First-principles data

Compound & Space group & System & Functional & Result \\
\hline
ZrTiF6 & Fm-3m, #225 & - & r2SCAN+U & theoretical density 2.98 g/cc; formation energy ΔE_cp relative to the most competing phases 34 meV/atom \\
Sr3RuO5 & P4/mbm, #127 & - & DFT (r2SCAN) & theoretical density 5.60 g/cc; formation energy ΔE_cp relative to the most competing phases 13 meV/atom; atomization energy per atom 5.36 eV/atom; total density of states (TDOS) at E_F 0.13 per eV per atom \\
Nb7Mn4Pd2 & C2/m, #12 & - & DFT (r2SCAN) & theoretical density 8.51 g/cc; formation energy ΔE_cp relative to the most competing phases 82 meV/atom; atomization energy per atom 5.18 eV/atom; total density of states (TDOS) at E_F 0.71 per eV per atom \\
Mn2IrO6 & P-42_1m, #113 & - & r2SCAN+U & theoretical density 7.54 g/cc; formation energy ΔE_cp relative to the most competing phases 10 meV/atom; total density of states (TDOS) at E_F 0.03 per eV per atom \\
Mn5Al2Si3 & P4/mmm & - & DFT (r2SCAN) & theoretical density 4.90 g/cc; formation energy ΔE_cp relative to the most competing phases 247 meV/atom; atomization energy per atom 3.83 eV/atom; total density of states (TDOS) at E_F 0.50 per eV per atom \\
Hf3O5 & P21/m & - & DFT (r2SCAN) & theoretical density 10.43 g/cc; formation energy ΔE_cp relative to the most competing phases 64 meV/atom; atomization energy per atom 7.67 eV/atom; total density of states (TDOS) at E_F 0.10 per eV per atom \\
Ti3Nb2Mn6Sn & P-3m1, #164 & - & DFT (r2SCAN) & theoretical density 6.90 g/cc; atomization energy per atom 4.22 eV/atom; total density of states (TDOS) at E_F 0.78 per eV per atom \\
AgInZrTe4 & Pm, #6 & no spin & r2SCAN+rVV10 & theoretical density 6.04 g/cc; atomization energy per atom 3.71 eV/atom; total density of states (TDOS) at E_F 0.075 per eV per atom \\
Ba3Bi2O7 & I4/mmm, #139 & - & DFT (r2SCAN) & theoretical density 7.37 g/cc; formation energy ΔE_cp relative to the most competing phases 21 meV/atom; atomization energy per atom 4.67 eV/atom; total density of states (TDOS) at E_F 0.15 per eV per atom \\
Zn2PN3 & Cc, #9 & - & DFT (r2SCAN) & theoretical density 5.41 g/cc; formation energy ΔE_cp relative to the most competing phases 15 meV/atom; atomization energy per atom 3.98 eV/atom \\
Pa2AlC2 & I4/mmm & - & DFT (r2SCAN) & theoretical density 10.37 g/cc; formation energy ΔE_cp relative to the most competing phases -10 meV/atom; atomization energy per atom 6.82 eV/atom; total density of states (TDOS) at E_F 0.72 per eV per atom \\
Sc3InN4 & Pm-3m & - & DFT (r2SCAN) & theoretical density 5.41 g/cc; formation energy ΔE_cp relative to the most competing phases 89 meV/atom; atomization energy per atom 5.77 eV/atom \\